Simulation summary

| compound | space group | system | method | Seebeck coefficient (1e+18 cm⁻³ doping, 600 K) [μV K⁻¹] | Seebeck coefficient (1e+19 cm⁻³ doping, 600 K) [μV K⁻¹] | Seebeck coefficient (1e+20 cm⁻³ doping, 600 K) [μV K⁻¹] |
|---|---|---|---|---|---|---|
| Ga1 In1 Se2 Te2 Zn1 | P1 | conduction-band electrons | r2SCAN with spin–orbit coupling | -379 | -204 | -113 |